{"compound": "trigonal Cu2 Ge1 S4 Sr1", "space_group": "P3₂21", "system": "+4.5% uniaxial deformation along [11-20]", "method": "HSEsol", "calculated band gap Eg [eV]": 2.29, "experiment": "unstrained Cu2 Ge1 S4 Sr1 (trigonal): band gap 2.8 eV"}
{"compound": "tetragonal Cu3 Pt2", "space_group": "I4/mmm", "method": "PET-MAD-S 1.6 (machine-learned potential)", "elastic stiffness constant C44 [GPa]": 106.5, "Poisson's ratio from the Hill-averaged bulk and shear moduli": 0.353, "longitudinal wave speed cL in a polycrystal [km/s]": 4.200, "transverse elastic wave velocity in the polycrystal [km/s]": 2.004, "θD from the mean sound velocity [K]": 284.4}